First-principles data

Fr2TeAt6 (P-3m1) by r2SCAN+rVV10 → density 6.98 g/cm³, energy above competing phases 43 meV/atom
CoAlSi2 (I-4m2) by r2SCAN → density 4.15 g/cm³, cohesive energy 4.66 eV/atom, states at Fermi level 0.42 per eV per atom
Li5Ru4Rh6Si5 (I4/mmm) by PBE → density 8.16 g/cm³, energy above competing phases 6 meV/atom, cohesive energy 5.24 eV/atom, states at Fermi level 0.62 per eV per atom
Ba3Tc3As2O12 (P31m) by r2SCAN → density 6.02 g/cm³, energy above competing phases 131 meV/atom, cohesive energy 5.27 eV/atom
Pb3I5Cl (P-1) by PBE → density 3.73 g/cm³, energy above competing phases 19 meV/atom, cohesive energy 2.61 eV/atom
CrCoB2 (Pnma) by PBE → density 6.49 g/cm³, energy above competing phases 169 meV/atom, cohesive energy 5.71 eV/atom, states at Fermi level 0.63 per eV per atom
La2PCl3 (Pn-3m) by r2SCAN+rVV10 → density 4.25 g/cm³, energy above competing phases 220 meV/atom, cohesive energy 4.96 eV/atom
NaLa(CO3)2 (Pmc2_1) by PBE → density 3.78 g/cm³, energy above competing phases -94 meV/atom, cohesive energy 6.13 eV/atom
CaFe2O4-type BaGd2O4 by r2SCAN → density 7.58 g/cm³, energy above competing phases -32 meV/atom, cohesive energy 6.54 eV/atom
ThSeS (P-62m) by r2SCAN+rVV10 → density 8.08 g/cm³, energy above competing phases 17 meV/atom, cohesive energy 6.28 eV/atom
LaPdIn (P-62m) by PBE → density 8.11 g/cm³, cohesive energy 4.23 eV/atom, states at Fermi level 0.97 per eV per atom
ThSe2 (thorium diselenide) (Pnma) by r2SCAN+rVV10 → density 8.48 g/cm³, energy above competing phases -91 meV/atom, cohesive energy 5.96 eV/atom; vs experiment: density = 8.5 g/cm³ (orthorhombic, 298 K)